SevenNet-l3i5 (machine-learned potential) run on Ag₃PSe₄ in P-43m finished: formation energy = -0.09 eV/atom